Calculated properties

| compound | space group | case | method | result |
|---|---|---|---|---|
| Zn4SeSPo2 | No. 82 | uniaxial strain ε = +3% along [110] | r2SCAN | atomic volume 26 Å^3/atom |
| Ti2VSi6 | No. 21 | - | r2SCAN | density of electronic states g(E) within roughly 0.2 eV on either side of the Fermi level 0.320 states/eV per atom |
| Mg2HgZn3Te6 | P3m1 | - | PBEsol | bulk modulus B0 43 GPa |
| TiNbSiC | P-6m2 | - | PET-OMat-S (machine-learned potential) | wavenumber of the lowest-lying optical phonon at the Brillouin zone centre (negative if imaginary) 102.2 1/cm |